DFT results

MgScPdSn intermetallic (space group F-43m, No. 216) by HISS → atomic volume 19.4 A^3/atom
Ta6GaSi (space group Pm-3) by HSE06 → atomic volume 16.9 A^3/atom
Ti4C3N (space group P4/mmm, No. 123) by r2SCAN → atomic volume 10.0 A^3/atom
Rb6Au4BrCl (space group I4/mmm, No. 139) by vdW-DF-C09 → atomic volume 31.4 A^3/atom
Ag3VTe4 (silver vanadium telluride) (space group P-43m, No. 215), +2% equibiaxial strain in (110) by PBEsol → atomic volume 31.5 A^3/atom
ZrSnO4 (space group I41/a) by PBEsol → atomic volume 11.4 A^3/atom
Hg2SSe (space group P-4m2, No. 115) by r2SCAN → atomic volume 27.8 A^3/atom
CaScAu2Ga2 intermetallic (space group P-3m1, No. 164) by PET-OMAD-S (machine-learned potential) → atomic volume 19.7 A^3/atom